Calculated properties

6H-SiC (P63mc) by DFT-LDA -> energy relative to the R3m structure -0.17 meV/atom